When AgF$_4$ (Fdd2) is calculated with r²SCAN+rVV10, the largest atomic moment is 0.32 μB, the magnetisation is 0.00 T and the lead of parallel spins over the best other order is -9.6 meV per magnetic atom.
We ran r²SCAN+U+rVV10 on Mn$_7$V$_4$O$_{16}$(OH)$_3$ (P6$_3$mc) (remark: the magnetic order is undecided) and found that its largest atomic moment is 4.14 μB, its magnetisation is 1.03 T and its size of the spin polarisation at Fermi level is 100 %.